Formula; Symmetry; Case; Functional; Remark; Density of states within about 0.4 eV of the Fermi energy [states/eV per atom]
MgSc2CSn; P2/m; point defect Zn(Mg), on 1 of 6 sublattice sites; DFT-LDA; -; 0.226
PtSeTe; P3m1; point defect Pt(i) (q = 0), supercell size: 45 atoms; mBEEF; -; 0.370
LaRuGe3; I4mm; point defect V(Ge) (q = 0) (6-fold site), supercell size: 25 atoms; HSE06 hybrid DFT; -; 0.365
Y2AgZn4Al3; C222; point defect Cd(Zn) (site 2 of 3), on 1 of 12 sublattice sites; DFT (PBEsol); doubtful; 0.391